First-principles data

Task: estimate the PBEsol+DMFT result for CuAs2O6 (space group #2) (under uniaxial strain of -0.8% in the [010] direction).
Answer: largest paramagnetic-state d-shell local moment at long times 0.842 μB and largest instantaneous d-shell magnetic moment 0.933 μB